{"formula": "dolomite-type B2O6SnSr(10-14) surface", "case": "top layer O, then O and B, from the bulk band edges", "xc": "DFT (r2SCAN)", "ionization potential (IP) [eV]": 7.0}
{"formula": "BaMg5As4", "sg": "P-3m1", "case": "interstitial Mg, in the growth that favours it most", "xc": "r2SCAN with HSE06 band edges", "remark": "further charges may be stable", "midgap formation energy [eV]": 0.53}
{"formula": "Al2As3Ga", "sg": "#9", "case": "Mg atom occupying an Al lattice site (Mg(Al)), 4a position with (x, y, z) = (0.5, 0.08, 0.5)", "xc": "r2SCAN with HSE06 band edges", "E(0/−1) - E_VBM [eV]": 0.05, "E_CBM - E(0/−1) [eV]": 2.03}
{"formula": "baddeleyite (O2Zr)", "case": "Ba atom occupying a Zr lattice site (Ba(Zr))", "xc": "hybrid DFT (HSE06)", "remark": "the host may rearrange around Ba_Zr(+2); the host may rearrange around Ba_Zr(+1); a lower state of Ba_Zr(+1) may be missing; a lower state of Ba_Zr(+2) may be missing", "E(+2/+1) - E_VBM [eV]": 0.34, "E_CBM - E(+2/+1) [eV]": 4.87}